Within CCSD(T)//ωB97X-D3(BJ), the gas-phase ion-pair formation e⁻ + SeH(SMe) → Se(SMe)⁺ + H⁻ + e⁻ (remark: not checked against measurements; spin-contaminated) is found to have a thermochemical threshold energy at 0 K of 10.50 eV. Within harmonic transition-state theory on rev-vdW-DF2, the reaction AlH(CH3)* → Al(CH3)* + H* on Al/Rh-terminated RhAl(110) (remark: this method missed its lab check on barriers) is found to have a log10 of the backward rate constant in s⁻¹ (300 °C, per site at unit coverages) of 12.2. Within r²SCAN+rVV10 on rev-vdW-DF2 geometries, an ordered monolayer of the phosphonic acid C4H11O3P (R-PO(OH)2 → RPO3H* + ½ H2, R = butyl) on clean Ru(0001) single-crystal surface (4.54 molecules/nm², 2 per cell) (remark: not checked against measurements) is found to have a reaction energy per molecule (from the uncoated surface and the gas, negative if favourable) of -2.69 eV and a work function of the uncoated surface of 5.16 eV. The reaction GeH3* + H* → GeH2* + H2(g) (elimination from an adsorbed fragment; the group's H leaves with the other site's H) at neighbouring atoms of two dimers in one row (Si-GeH3 and Si-H) on otherwise H-covered Si(001)-2×1 (2.36 nm² cell) was studied in r²SCAN+rVV10 (remark: not checked against measurements), where its activation barrier equals 2.83 eV and its reverse barrier (from the adsorbed products) equals 1.76 eV. Within LAK on r²SCAN geometries, a Zn atom (bonded to 4 O; 3.09 Å from the defect) at interstitial H (charge -1; as H on metal; nearest metals In at 1.8 Å, Ga at 3.0 Å, Ga at 3.0 Å, In at 3.0 Å and Zn at 3.1 Å) in low-density amorphous structure of InGaZnO4 at 4.75 grams per cubic centimetre (remark: such values missed their lab check; a learned potential made the glass; usually not the lowest form at this charge) is found to have a quadrupole coupling C_Q of ⁶⁷Zn of 41.3 MHz. The F_O defect in m-zirconium dioxide (charge +1, on the O site with 3 Zr at 2.05 to 2.16 Å, atom: Zr with 6 O at 2.05 to 2.24 Å and 1 F at 2.20 Å, 2.2 Å from the defect) was studied in PBEsol ΔSCF on r²SCAN geometries (remark: such values missed their lab check, which had only other elements), where its core-level Zr 3d binding-energy shift (relative to the perfect crystal) equals 0.46 eV. Within PBEsol on rescaled r²SCAN geometries, the F_i defect in orthorhombic titanium disilicide (TiSi2) [Fddd] (p(HF) = p(H2) = 1 bar, assuming no compound formation) (remark: not checked against measurements) is found to have a log10 of the solubility in F atoms per host atom (100 °C) of -42.9, a log10 of the solubility in F atoms per host atom (400 °C) of -25.7 and a log10 of the solubility in F atoms per host atom (800 °C) of -17.6. An In atom (bonded to 5 O; 2.84 Å from the defect) at interstitial H (charge -1; as H on metal; nearest metals Zn at 1.6 Å, Zn at 1.7 Å, Zn at 2.7 Å, Zn at 2.8 Å and In at 2.8 Å) in amorphous ternary oxide containing indium and zinc in a mole ratio of 1 to 5 was studied in r²SCAN (remark: such values missed their lab check, which had only other elements; a learned potential made the glass; usually not the lowest form at this charge), where its quadrupole coupling C_Q of ¹¹⁵In equals -115 MHz and its field-gradient asymmetry η equals 0.68.